Computed values

LDA gives Ni₂AlGe (P4/mmm, #123) (remark: doubtful: the cell and its end members may not have kept one structure) an E_mix (ref. NiAl and NiGe, both Pm3̄m) of -18.98 meV per atom.